First-principles data

Within ωB97M-V/C-PCM//B3LYP-D4, the hydrolysis of the Si–H bond of the silicon cluster model SiH(SiH3)2-H in water (model with 4 extra explicit waters, reacting associatively in pure water) (remark: this method missed its lab check; the change with temperature is unreliable) is found to have a log10 of the Eyring rate constant per bond (s⁻¹) in pure water at 80 °C of -8.8 and a log10 of the Eyring rate constant per bond (s⁻¹) in pure water at 160 °C of -6.6.
Within LAK on r2SCAN geometries, an O atom (bonded to 1 In, 2 Ga and 1 Zn at 1.95 to 2.31 Å) in amorphous mixed oxide of indium, gallium and zinc in the atomic proportions 3:2:1 (defect-free, melt-quenched sample 2) (remark: such values missed their lab check; a learned potential made the glass) is found to have a ¹⁷O NMR quadrupolar coupling parameter C_Q of 3.03 MHz.
the gas-phase ion-pair formation e⁻ + NiCl2(NHMe2) → NiCl2⁻ + HNMe2⁺ + e⁻ was studied in B2GP-PLYP-D3(BJ)//ωB97X-D3(BJ) (remark: not checked against measurements), where its 0 K thermochemical threshold energy equals 6.25 eV.
A pair made of a P-on-S substitution and H in an interstitial position in 2H-MoS2 (2H polytype, experimental lattice constants, charge state 0) was studied in r2SCAN, where its atoms-in-molecules (AIM) charge of one molybdenum atom 2.8 Å from the defect's center equals 1.17 e, its q_Bader(Mo) averaged over 2 atoms 2.9 Å from the defect center equals 1.17 e, its q_Bader(S) averaged over 3 atoms 3.1 Å from the defect center equals -0.64 e, its q_Bader(S) averaged over 6 atoms 3.2 Å from the defect center equals -0.63 e, its atoms-in-molecules (AIM) charge of one sulfur atom 3.7 Å from the defect's center equals -0.63 e and its atoms-in-molecules (AIM) charge of one molybdenum atom 4.1 Å from the defect's center equals 1.24 e.
the gas-phase dissociation SiH3(NCO) → SiH3 + NCO was studied in B2GP-PLYP-D3(BJ)//ωB97X-D3(BJ) (remark: not checked against measurements), where its bond strength (BDE, 0 K) equals 5.06 eV.
the dissociation of gaseous InCl2(PH3) into InCl2 and PH3 was studied in ωB97M-V//ωB97X-D3(BJ) (remark: not checked against measurements), where its bond strength (BDE, 0 K) equals 0.43 eV.
Within vdW-DF2, atomic S adsorbed on bare CoSi2(111), ending in a Si-Co-Si trilayer (θ = 0.91 nm⁻²) (remark: a bond of the surface opens) is found to have a min. d(S–Si), adsorbate S to surface Si of 2.37 angstrom.
An O atom (bonded to 2 In and 2 Zn; 2.80 Å from the defect) at an O vacancy (charge +2; the missing O was bonded to 1 In, 1 Ga and 2 Zn; nearest metals Zn at 2.4 Å, Zn at 2.4 Å, Ga at 2.6 Å, Zn at 3.3 Å and Ga at 3.4 Å) in amorphous mixed oxide of indium, gallium and zinc in the atomic proportions 1:1:2 was studied in LAK on r2SCAN geometries (remark: such values missed their lab check; a learned potential made the glass; includes a lasting rearrangement of the glass; the sign means little, as η is near 1), where its ¹⁷O NMR quadrupolar coupling parameter C_Q equals -1.31 MHz.